We ran r2SCAN-D4/SMD//B3LYP-D4 with no outer waters on the reaction [GeF(OH)$_3$(H$_2$O)] + HF ⇌ [GeF$_2$(OH)$_2$(H$_2$O)$_2$] in aqueous solution (remark: not checked against measurements, and ωB97M-V/SMD's mean absolute error on binding constants is 8.1 log units) and found that its log_10 K (25 °C) is 1.8.
We ran DLPNO-CCSD(T)/CBS//B3LYP-D4 plus ωB97M-V/SMD solvation with no outer waters and a literature proton hydration energy on the ligand exchange [Ti(OH)$_4$(H$_2$O)$_2$] + Br⁻ + H⁺ ⇌ [TiBr(OH)$_3$(H$_2$O)$_2$] + H$_2$O in water (remark: not checked against measurements, and ωB97M-V/SMD's mean absolute error on binding constants is 8.1 log units) and found that its log_10 K (25 °C) is 9.0.